First-principles data

Task: estimate the GGA-PBEsol result for Bi<sub>2</sub>YS<sub>4</sub>Cl (#12) (with the lattice vectors of Bi<sub>2</sub>InS<sub>4</sub>Cl).
Answer: compression modulus 64 GPa

Q: What does SevenNet-l3i5 (machine-learned potential) give for Mg<sub>2</sub>Cu<sub>2</sub>Ga<sub>3</sub> (#12)?
A: The compression modulus is 67 GPa.

Task: estimate the r²SCAN result for InGa<sub>2</sub>Al<sub>3</sub>As<sub>6</sub> (#156) (with the lattice vectors of InGa<sub>2</sub>Al<sub>3</sub>P<sub>6</sub>).
Answer: compression modulus 112 GPa

Q: What does MACE-MPA-0 (machine-learned potential) give for HfZr<sub>2</sub>NiSi<sub>4</sub> (#6)?
A: The compression modulus is 129 GPa.